Q: What does rev-vdW-DF2 give for the reaction MoH* → Mo* + H* on Si-terminated hexagonal MoSi2(10-11) (remark: this method missed its lab check; the barrier may be too low, as DFT didn't follow the whole path)?
A: The activation energy from the adsorbed reactant is 0.41 eV.

Q: What does HSE06 give for a single N-for-O substitution in an amorphous oxide with cation composition In:Ga:Zn = 1:2:1 (at the oxygen site whose three bonds to gallium measured 1.82, 1.85 and 2.09 Å before defect formation) (remark: a learned potential made the glass; not checked against measurements, and a related check on crystals missed; a single hole may be bound too weakly; one site in one model; includes a lasting rearrangement of the glass)?
A: The defect correlation energy U_eff is -0.72 eV.

Task: estimate the G0W0 from r²SCAN + r²SCAN relaxation energies result for a Ca atom occupying a Si lattice site (Ca_{Si}) in zinc-blende GeSi (remark: not converged with the cell's size; a charge may not be stable; not checked against measurements).
Answer: (0/−1) level relative to the valence band maximum 0.66 eV

Task: estimate the harmonic transition-state theory on rev-vdW-DF2 result for the reaction Nb(CH3)2Cl* → Nb(CH3)Cl* + CH3* on Si-terminated NbSi2(10-12) (remark: this method missed its lab check on barriers).
Answer: log10(k_rev/s⁻¹) at 300 °C, per site at unit coverages 3.2

Task: estimate the r²SCAN+rVV10 result for Ti(OMe)4 adsorbed on amorphous Al2O3 with 7.2 OH per nm² (coverage 0.90 per nm², intact) (remark: one small patch, and a learned potential made the glass; the surface is metastable, as it has a lower form).
Answer: E_def(surface) 0.82 eV, E(adsorbate in adsorbed geometry) − E(relaxed free adsorbate) 0.77 eV, ΔE_int of the deformed adsorbate and slab -3.56 eV and E_ads,nl (nonlocal dispersion part of the adsorption energy) -0.68 eV

Task: estimate the LC-ωPBE-D3(BJ)/SMD//B3LYP-D4 result for the aqueous cleavage of the Ge-Ge bond of Ge(GeH3)(OH)2-GeH3 (a cluster model of germanium) by F⁻ with NH4⁺ (3 further explicit waters, etchant at 1 mol/L, its parts already together, an alternative to the lowest path found, direct path with no adduct) (remark: this method missed its lab check; ωB97M-V's barriers for Ge and SiGe are far above those from measured etch rates).
Answer: Δ‡G at 25 °C (greatest increase from the reactants or any preceding local minimum) 133.1 kJ/mol

Q: What does r²SCAN give for H interstitial in amorphous In-Ga-Zn-O (In:Ga:Zn = 5:1:6) (+1 charge state, OH with O bonded to Zn×2 (2.04/2.22 Å) and In (2.52 Å), d(H···O) = 2.19 Å to the next O) (remark: a learned potential made the glass; this method's wavenumbers just missed their lab check)?
A: The harmonic wavenumber of the O–H stretching mode is 3668 cm^-1, the d_O-H is 0.970 Å and the Bader net charge on hydrogen is 0.56 e.

Task: estimate the HSE06 on r²SCAN geometries result for an O atom (bonded to 2 In and 1 Zn; 3.42 Å from the defect) at interstitial H (charge -1; as H on metal; nearest metals In at 1.8 Å, In at 2.2 Å, Zn at 2.4 Å, In at 2.5 Å and In at 3.1 Å) in a-In–Ga–Zn–O with cation ratio In:Ga:Zn = 4:2:3 (remark: such values missed their lab check; a learned potential made the glass; usually not the lowest form at this charge).
Answer: ¹⁷O quadrupolar coupling constant C_Q 5.21 MHz